[r²SCAN+rVV10] RbAlBr6 (P1, #1): bulk modulus B_0 = 10 GPa
[r²SCAN+rVV10] BiThTe (P4/nmm): bulk modulus B_0 = 73 GPa
[r2SCAN] CsNbN2 (Fd-3m, #227): bulk modulus B_0 = 104 GPa
[r²SCAN+rVV10] La4AsTe7 (P-4m2, #115): bulk modulus B_0 = 61 GPa
[r2SCAN] BaSc2Si3O10 (P21/m, #11): bulk modulus B_0 = 118 GPa
[PBEsol] Hf2Ta2C3 (R-3m, #166): bulk modulus B_0 = 257 GPa
[r2SCAN] Li4TiS4 (I-42m, #121): bulk modulus B_0 = 27 GPa
[r2SCAN] Ba3(PSe4)(PO4) (P-1, #2): bulk modulus B_0 = 36 GPa
[r2SCAN] Cr3Mn3Ni16Si7 (R3m, #160): bulk modulus B_0 = 185 GPa
[r2SCAN] ZnRhF6 (R-3, #148): bulk modulus B_0 = 39 GPa
[r²SCAN+U+rVV10] LiVSiO4 (Cmcm): bulk modulus B_0 = 162 GPa
[r2SCAN] Na3BeAlSi2O8 (P21212, #18): bulk modulus B_0 = 80 GPa
[r²SCAN+U] CuAuF5 (P-1, #2): bulk modulus B_0 = 41 GPa
[r2SCAN] MgCl6 (P-1, #2): bulk modulus B_0 = 13 GPa
[r²SCAN+rVV10] AgCd2AlTe4 (I-42m): bulk modulus B_0 = 46 GPa
[r2SCAN] CdGa2O4 (Imma, #74): bulk modulus B_0 = 184 GPa
[r2SCAN] TiCoP (Pnma, #62): bulk modulus B_0 = 226 GPa
[r2SCAN] SrZn2As2 (P-3m1, #164): bulk modulus B_0 = 62 GPa
[r2SCAN] ZrNb3N4 (Pm-3m, #221): bulk modulus B_0 = 307 GPa
[r²SCAN+rVV10] BaBi2Mo4O16 (C2/c, #15): bulk modulus B_0 = 54 GPa
[r2SCAN] GaNb3O9 (C2/c, #15): bulk modulus B_0 = 21 GPa
[r2SCAN] Ba3Ni7B2 (R-3m, #166): bulk modulus B_0 = 83 GPa
[r2SCAN] α-LaB3O6: bulk modulus B_0 = 128 GPa
[r2SCAN] Y6MgSi2Se14 (P3, #143): bulk modulus B_0 = 56 GPa